GGA-PBEsol run on grain boundary diffusion of H in bcc W along the Σ3(111)[1-10] symmetric tilt boundary (remark: the same calculation in r2SCAN missed its lab check) finished: energy of the substitutional H above the most stable state of H there = 1.60 eV, energy of the interstitial H above the most stable state of H there = 0.00 eV
GGA-PBEsol run on H diffusion along the coincidence interface of Cu(111) with Ta-terminated trigonal Ta2N(0001), matched at 13:9 surface cells, rotated by 13.9°, Ta2N strained by -1.2% and -1.2% (remark: the same calculation in r2SCAN missed its lab check; an idealized interface) finished: energy of the substitutional H above the most stable state of H there = 0.50 eV, energy of the interstitial H above the most stable state of H there = 0.00 eV
GGA-PBEsol run on H diffusion along the coincidence interface of Rh(111) with N-terminated WC-type TaN(0001), matched at 16:13 surface cells, rotated by 13.9°, TaN strained by 1.5% and 1.5% (remark: the same calculation in r2SCAN missed its lab check; an idealized interface) finished: energy of the substitutional H above the most stable state of H there = 0.06 eV, energy of the interstitial H above the most stable state of H there = 0.00 eV
r²SCAN run on H diffusion along the coincidence interface of Ru(0001) with TiN(001), matched at 16:11 surface cells, rotated by 4.3°, TiN strained by 3.1% and -0.2% (remark: this method missed its lab check; an idealized interface) finished: energy of the substitutional H above the most stable state of H there = 0.11 eV, energy of the interstitial H above the most stable state of H there = 0.00 eV